{"compound": "Ag₂NiSn", "space_group": "Pmn2₁", "system": "(100)-oriented surface, d_slab = 4.6 Å", "method": "PBEsol", "avg. NN distance rNN [Å]": 2.646, "slab thickness between the outermost nuclei [Å]": 2.540, "minimum distance between any two atoms [Å]": 2.603}
{"compound": "fct CoPt", "system": "(110)-oriented surface, d_slab = 5.7 Å", "method": "PBE", "avg. NN distance rNN [Å]": 2.626, "slab thickness between the outermost nuclei [Å]": 3.787, "minimum distance between any two atoms [Å]": 2.603}
{"compound": "SiO₂", "system": "(001) film, roughly 9 Å in thickness, outermost O sites occupied by Se", "method": "PBEsol", "avg. NN distance rNN [Å]": 1.681, "thickness between the outermost atoms [Å]": 9.642, "dNN between a substituted site and the rest of the film [Å]": 2.077}
{"compound": "rock-salt HfN", "space_group": "Fm3̄m", "system": "(001)-oriented surface, d_slab = 4.5 Å", "method": "PBE", "avg. NN distance rNN [Å]": 2.241, "slab thickness between the outermost nuclei [Å]": 2.374, "minimum distance between any two atoms [Å]": 2.241}
{"compound": "polar orthorhombic ZrO₂", "system": "(100)-oriented surface, d_slab = 5.3 Å", "method": "PBEsol", "avg. NN distance rNN [Å]": 2.004, "slab thickness between the outermost nuclei [Å]": 4.500, "minimum distance between any two atoms [Å]": 2.000}
{"compound": "SbGaSe₂Te", "space_group": "R3m", "system": "sheet, layer number N = 1", "method": "PBE+D3(BJ)", "avg. NN distance rNN [Å]": 2.763, "thickness between the outermost atoms [Å]": 6.627, "a [Å]": 3.926}
{"compound": "L11 NiCu", "space_group": "R3̄m", "system": "(101̄0)-oriented surface, d_slab = 3.6 Å", "method": "PBEsol", "avg. NN distance rNN [Å]": 2.382, "slab thickness between the outermost nuclei [Å]": 2.518, "minimum distance between any two atoms [Å]": 2.318}
{"compound": "MoSe₂", "space_group": "P2₁/m", "system": "sheet, number of layers: 2", "method": "rev-vdW-DF2", "avg. NN distance rNN [Å]": 2.547, "thickness between the outermost atoms [Å]": 10.17, "mean interlayer distance [Å]": 6.417}
{"compound": "gray antimony (Sb)", "system": "(112̄0)-oriented surface, d_slab = 13.0 Å", "method": "PBEsol", "avg. NN distance rNN [Å]": 2.862, "slab thickness between the outermost nuclei [Å]": 10.49, "minimum distance between any two atoms [Å]": 2.824}
{"compound": "NiAs-type PtSb", "space_group": "P63/mmc", "system": "(11-20) surface, 8.5 Å film", "method": "PBE", "avg. NN distance rNN [Å]": 2.691, "slab thickness between the outermost nuclei [Å]": 6.398, "minimum distance between any two atoms [Å]": 2.644}
{"compound": "SnMoSSe₃", "space_group": "Cm", "system": "sheet, number of layers: 2", "method": "PBE+D3(BJ)", "avg. NN distance rNN [Å]": 2.525, "thickness between the outermost atoms [Å]": 9.411, "mean interlayer distance [Å]": 6.012}
{"compound": "ZrTa2C3", "space_group": "P-3m1", "system": "(10-10) surface, 11.0 Å film", "method": "PBEsol", "avg. NN distance rNN [Å]": 2.114, "slab thickness between the outermost nuclei [Å]": 9.780, "minimum distance between any two atoms [Å]": 1.995}